Simulation summary

Within r2SCAN meta-GGA, orthorhombic GdCuO3 [#62] is found to have a ⟨ωph⟩ of 332 cm⁻¹, a Debye temperature from the mean phonon frequency of 637 K, a widest phononic band gap of 0 cm⁻¹, an E_ZPE of 61.8 meV/atom and a specific heat cv at 298 K of 0.366 J/(g K).